Computed values

HSE06 gives beta-tin ((100) plane strained biaxially by +2.4%) a calculated band gap of 0.0 eV. Experiment gives unstrained Sn (I41/amd) a band gap of 0 eV (a metal, no gap).